Computed values

Ta2Ru2SnTe (I-42d) | DFT-r2SCAN | formation energy -0.35 eV per atom
Ti4VC2N3 (Immm) | DFT-r2SCAN | magnetic moment 0.00 μB per atom
CeThO4 (I4_1/amd) | DFT-HSE06 | calculated band gap 3.50 eV
Ta4GaPb2 (I4/mmm) | DFT-r2SCAN | density 13.26 g/cm³ | energy above competing phases 230 meV/atom | cohesive energy 5.66 eV/atom | states at Fermi level 0.46 per eV per atom
SmAu4Si2 (Cmmm), (151) surface | DFT-r2SCAN | surface energy 1.02 J/m²
Ga12SbP11 (Cm) | r²SCAN+rVV10 | bulk modulus 86 GPa
Na7BiS2 (I4_1md) | r²SCAN+rVV10 | magnetic moment 0.00 μB per atom
SnGe4 (I4_1/a), (110) surface | r²SCAN+rVV10 | surface energy 1.13 J/m²
Cr4O3(AsO4)2 (P-1) | DFT-r2SCAN | formation energy -1.93 eV per atom
potassium tetratitanate (P-3c1) | DFT-r2SCAN | volume 12.9 Å³ per atom
PdSn3V16O48 (P2) | DFT-HSE06 | calculated band gap 2.73 eV
indium orthoarsenate (C2/m) | r²SCAN+rVV10 | volume 13.2 Å³ per atom
CaYGaSe4 (Pnma), (100) surface | r²SCAN+rVV10 | surface energy 0.62 J/m²
CoHPO3·H2O (Pca2_1) | r²SCAN+U+rVV10 | shear modulus 27 GPa | Young's modulus 70 GPa
ThTiO4 (I4_1/a) | DFT-PBEsol | shear modulus 34 GPa | Young's modulus 96 GPa
YPt3Be2 (P6/mmm) | DFT-r2SCAN | formation energy -1.05 eV per atom
sulvanite-type copper niobium sulfide, (110) surface | DFT-r2SCAN | surface energy 0.65 J/m²
Ag2HgGeS4 (Pc) | DFT-HSE06 | volume 23.4 Å³ per atom
Cs2AgAsTe4 (Fddd), (001) surface | r²SCAN+rVV10 | surface energy 0.20 J/m²
Ge3Te4 (R-3m) | r²SCAN+rVV10 | density 6.35 g/cm³ | energy above competing phases 30 meV/atom | cohesive energy 3.20 eV/atom | states at Fermi level 0.59 per eV per atom
ScHf3Al8 (R3m) | DFT-r2SCAN | mean energy of a set of vacancies 1.54 eV
PtSbAs (Pnma), (011) surface | DFT (LDA) | work function 5.06 eV
K3Na3Bi7Te14 (R-3) | r²SCAN+rVV10 | bulk modulus 27 GPa
Li2ZnGeSe4 (I-4) | r²SCAN+rVV10 | shear modulus 18 GPa | Young's modulus 46 GPa